[r2SCAN+rVV10, from the Fermi surface] KLaRhH6 (Pmmm): average plasma frequency = 3.03 eV
[r2SCAN+rVV10] BaMo₂As₂ (No. 8): density = 6.09 g cm⁻³, energy above the convex hull of competing phases = 39 meV/atom, cohesive energy per atom = 4.74 eV/atom, density of states at the Fermi level = 0.48 per eV per atom
[r2SCAN] MgIn2 (Cmmm): Allen-Dynes logarithmic average frequency ω_ln calculated with the r2SCAN functional = 8.2 meV, defect-free London length λ_L with the r2SCAN functional = 30 nm, r2SCAN superconducting coherence length in the clean limit = 755 nm, Fermi-surface variation of the superconducting energy gap Δ calculated with r2SCAN = 36 %, λ⟨ω²⟩ (r2SCAN) = 77 meV²
[PBEsol, for the best-conducting or the mean polarisation] Y₄NiCu₃Si₄ (No. 187), wavelength: 633, thickness: 10 (remark: above a zero of ε1 at 0.36 eV that is too damped to count): lowest plasmon energy for the most conductive or the average polarisation = 14.86 eV
[r2SCAN] Li3PdPt2 (P-3m1): phonon-limited resistivity along the most conductive direction at 300 K = 3.21 micro-ohm cm, resistivity anisotropy ρ_max/ρ_min = 4.08, phonon-limited resistivity at 77 K from the Ziman formula (r2SCAN) = 0.71 micro-ohm cm, phonon-limited temperature coefficient of resistivity α (r2SCAN, 300 K) = 0.363 % per K, electron transport lifetime τ_tr at 300 K (Drude model, r2SCAN) = 26.3 fs, unscreened plasma frequency ω_p from the r²SCAN functional = 6.58 eV
[r2SCAN+rVV10] CdZnTe2 (R3m) (remark: without LO-TO splitting): ω_max(Γ) = 177 1/cm
[r2SCAN+rVV10] RbTl₄Br₅ (No. 123): effective hole mass m_h* along the direction of largest mass = 2.82 m0, splitting between the top two valence bands at the VBM = 0.60 eV, minimum CB to CB+1 separation ΔE_min around the CBM = 0.81 eV, minimum splitting between the top two valence bands near the VBM = 0.28 eV
[r2SCAN+rVV10] CsNaTiSe₃ (No. 63) (remark: without LO-TO splitting): ω_max(Γ) = 378 1/cm
[r2SCAN+rVV10] PbZn₂PI₃ (No. 38): cell volume per atom = 34.0 Å^3/atom
[PBEsol, harmonic] PrCoO₃ (praseodymium cobaltate) (No. 167): lowest Γ-point optical phonon frequency (PBEsol, negative if imaginary) = 99 1/cm, highest Γ-point phonon frequency without LO-TO splitting (PBEsol) = 632 1/cm, PBEsol frequency of the softest cell-doubling mode (negative values denote imaginary modes) = 83 1/cm, largest imaginary phonon frequency from PBEsol (shown as negative, 0 if none) = 0 1/cm, maximum lattice vibrational frequency at the PBEsol level = 632 1/cm, PBEsol mean phonon frequency ⟨ω⟩ = 325 1/cm
[r2SCAN] MgHfN₂ (No. 166): modulus of elasticity in shear = 143.9 GPa, modulus of elasticity = 347 GPa
[r2SCAN] Heusler Ir₂MnAl (No. 225): maximum local magnetic moment = 3.77 μ_B, μ_0M = 0.00 T, magnitude of the spin polarization at the Fermi level = 0.0 %, energy by which FM order is favored over the best competing order = -31 meV per magnetic atom
[PBEsol with the coupling to phonons] YScB₄ (No. 47): Sommerfeld coefficient = 6.43 mJ/(mol K²)
[r2SCAN] cubic lutetium(III) hydride: cell volume per atom = 7.7 Å^3/atom
[HSE06] Bi(C₂O₄)(OH) (No. 62) (remark: without LO-TO splitting): ω_max(Γ) = 3742 1/cm
[PBE] Cu₂ZnHfTe₄ (No. 111): density = 6.35 g cm⁻³, energy above the convex hull of competing phases = 24 meV/atom, cohesive energy per atom = 3.47 eV/atom
[PBEsol] Ge₄Ir₄Sb₂S₇ (No. 36): density = 8.28 g cm⁻³
[PBEsol] CsCl-type nickel beryllide: cell volume per atom = 8.6 Å^3/atom
[r2SCAN+rVV10] GeP (germanium monophosphide) (No. 194): magnetic moment = 0.00 μ_B/atom
[r2SCAN] WPdAu (Pnma): cell volume per atom = 15.6 Å^3/atom
[r2SCAN+rVV10] PtTe (No. 166): density = 11.26 g cm⁻³, energy above the convex hull of competing phases = 154 meV/atom, cohesive energy per atom = 4.53 eV/atom, density of states at the Fermi level = 0.49 per eV per atom
[r2SCAN+rVV10] Ba15SrTi16O48 (Imm2): magnetic moment = 0.00 μ_B/atom
[r2SCAN, for the best-conducting or the mean polarisation] HgZn₄Cl₆ (No. 115), wavelength: 633, thickness: 10: lowest plasmon energy for the most conductive or the average polarisation = 2.81 eV
[r2SCAN, of the electrons alone, at long wavelengths] Cd₂P₂Se₆ (cadmium phosphorus triselenide) (No. 148): birefringence Δn = 0.501, real part of the refractive index = 2.660
[r2SCAN+rVV10] K₃Au₄Zn₅ (No. 164): degree of current spin polarization (negative when minority-spin dominated) = 0.0 %, square root of the Fermi-surface average of v_F² = 9.09 10⁵ m/s, min. plasma freq. over all directions = 1.79 eV, product of bulk resistivity and electron mean free path = 19.3 10⁻¹⁶ Ω m², ρλ figure of merit along the optimum axis = 13.8 10⁻¹⁶ Ω m², ρλ figure of merit along the least favorable axis = 89.1 10⁻¹⁶ Ω m²
[r2SCAN] ThRu₂Ge₂ (No. 139): density = 10.56 g cm⁻³, energy above the convex hull of competing phases = -66 meV/atom, cohesive energy per atom = 6.00 eV/atom, density of states at the Fermi level = 0.45 per eV per atom
[r2SCAN+rVV10] hexagonal zinc thioindate (No. 156): splitting between the top two valence bands at the VBM = 0.00 eV, minimum CB to CB+1 separation ΔE_min around the CBM = 1.38 eV, minimum splitting between the top two valence bands near the VBM = 0.00 eV, average effective mass of the heavier carrier = 0.83 m0, electron vs. hole anisotropy contrast = 12.4
[r2SCAN] TlBa4S5 (I4/m): density = 4.76 g cm⁻³, energy above the convex hull of competing phases = 71 meV/atom, cohesive energy per atom = 4.45 eV/atom, density of states at the Fermi level = 0.40 per eV per atom
[r2SCAN] CaNi₂As₂ (No. 139): cell volume per atom = 16.3 Å^3/atom
[PBEsol] MAX-phase Hf₂SnN: resistivity of a square wire of width 8 nm at 300 K = 19.8 micro-ohm cm
[r2SCAN+D4] Ti₂O₃(TeO₃) (No. 4): ε(0) = 49.5
[HSE06] WSCl₄ (tungsten sulfide tetrachloride) (No. 2): theoretical bandgap energy = 2.77 eV